DFT results

When post-perovskite calcium tin oxide is calculated with r2SCAN meta-GGA, the binding energy E_b of the Frohlich hole polaron is 397 meV and the electron Fröhlich polaron binding energy is 103 meV.